Be2GeSiP4 [I-4], neutral Ge vacancy, Ge-rich / r2SCAN (remark: ends as P on Ge's site beside a vacancy of P) / formation energy: 3.12 eV
SbSiTe3 [R-3], F_Te / r2SCAN+rVV10 with HSE06 band edges / unpaired electron number in the q = +1 state: 0.00 / unpaired electron number in the q = 0 state: 1
SbO2F [Cc], C on O's site, site 4a at 0.24 0.38 0.26 / r2SCAN with HSE06 band edges (remark: further charges may be stable) / unpaired electron number in the q = +4 state: 0.00 / unpaired electron number in the q = +2 state: 0.00 / unpaired electron number in the q = 0 state: 0.00 / unpaired electron number in the q = -1 state: 1 / unpaired electron number in the q = -2 state: 0.00
Re3S4Br [P21/c], (001) surface, ending in Br over S, ReS2 and 2 Re, from the bulk band edges / r2SCAN / conduction band minimum below the vacuum level: 4.92 eV
(SrxCa1−x)2CuO3 (x = 0.35) [Immm], disordered solid solution / HSE06 / calculated energy band gap: 3.22 eV
Pd3S [Cmcm], dilute-limit Rh incorporation / r2SCAN (remark: it replaces Pd) / enthalpy of solution at saturation: 0.43 eV / relaxation volume ΔV_rel: -1.4 Å³ per solute atom
NiPt3Si4 [P21/m], (100) surface, top layer a half layer of Si, then Si and Ni2Pt2 / r2SCAN / work function φ: 4.96 eV
CdSnxGe1−xAs2 (x = 0.1) [I-42d], disordered solid solution / r2SCAN+rVV10 / volume per atom: 25.2 Å³/atom
CuIn0.75B0.25S2 [I-42d], random alloy / r2SCAN / mixing enthalpy: 47.8 meV/atom / alloy interaction parameter: 1.019 eV per shared site / crystallographic density D_x: 4.64 g/cm³ / excess volume over the linear Vegard interpolation between end members: 0.5 %
Na2OsO4 [P-62m] / r2SCAN / E_coh with spin-orbit coupling: 4.57 eV per atom
C17H9Cl2NO3Pb [P-1], (100) surface, top layer H, then Cl, from the bulk band edges / HSE06 / VBM depth below vacuum: 6.54 eV
NdBi2O4I [P4/mmm], Te on I's site / HSE06 (remark: 4f levels left out) / ε(0/−) − E_v: 1.17 eV / E_c − ε(0/−): 0.87 eV
ZrCoIrIn [F-43m], (100) surface, top layer a half layer of CoIr, then ZrIn / r2SCAN / half the trace of the surface stress tensor (tensile positive): 1.4 N/m
Bi2GeS4 [R-3m] / r2SCAN+rVV10 / energy per unit area required to peel a layer from the bulk: 17.3 meV/Å^2 / exfoliation energy: 34 meV/atom / monolayer ionization potential: 6.25 eV
magnesium cyanamide [P63/mmc], (10-10) surface, top layer CN2, then 2 Mg / r2SCAN / γ_surf: 0.70 J m-2
monoclinic double perovskite Sr2CaMoO6, (10-1) surface, top layer O, then O and O / r2SCAN / γ_surf: 1.08 J m-2